Computed values

Q: What does ωB97X-D3(BJ) give for gaseous TaH2F2⁺ (singlet, cation of: difluorodihydridotantalum)?
A: The center-to-ligand Ta-H separation is 1.735 Å, the center-to-ligand Ta-F separation is 1.795 Å, the θ_F-Ta-F is 115 °, the angle subtended at Ta by F and H is 108 ° and the θ_H-Ta-H is 111 °.